A manganese-for-gallium substitution next to a lithium interstitial defect in GaN (+1 charge state, S = 2, near-C1 symmetry) was studied in DD-PBE0 on HSE06 geometries, where its total gallium spin population equals 0.11 electrons, its total lithium spin population equals 0.02 electrons, its total manganese spin population equals 3.74 electrons and its total nitrogen spin population equals 0.13 electrons.
A gallium-for-hafnium substitution next to the oxygen vacancy in ordered Hf0.5Zr0.5O2 [Pc] (polar orthorhombic phase, alternating Hf/Zr (001) layers, charge state +2, S = 1/2, O site coordinated by 2 Hf and 1 Zr (average distance 2.11 Å), approximately C1 symmetry) was studied in DD-PBE0 on HSE06 geometries, where its total gallium spin population equals -0.01 electrons, its total hafnium spin population equals -0.01 electrons, its total oxygen spin population equals 1.03 electrons and its total zirconium spin population equals -0.02 electrons.